Simulation summary

Hf2TiNbN4(100) slab in I-4m2, 6.6 Å film
functional: HSE06
DOS near E_F (about ±0.2 eV): 0.285 states/eV per atom